Computed values

compound; space group; theory; result
Sc3Zn2Ga3; Cmcm; r²SCAN; "n(Ga 4p) per atom summed over filled states 3.0; occupied Ga 4p band center relative to the Fermi level -2.60 eV"
monoclinic NaBrO4·H2O; C2/c; r2SCAN shifted to the HSE06 gap; "index of refraction at 46° to the a-axis for a wavelength of 589 nm 1.58; refractive index along the b axis at 589 nm 1.60; n at 589 nm along the indicatrix axis 24° from the crystallographic c axis 1.60"
orthorhombic Ba6AgIn5; Cmmm; r²SCAN; "plasma frequency 3.06 eV; rms band velocity at the Fermi level 4.59 ×10⁵ m/s; bulk resistivity × electron mean free path 27.4 ×10⁻¹⁶ Ω m²; smallest intraband plasma frequency 2.99 eV; maximum plasma energy ħω_p 3.12 eV; ρλ along the most favorable axis 25.7 ×10⁻¹⁶ Ω m²"
cubic Na6VBr8; Fm-3m; r2SCAN+U+rVV10; "valence band edge splitting ΔEv between spin channels 1.63 eV; E_CBM(opposite spin) − E_CBM 0.47 eV"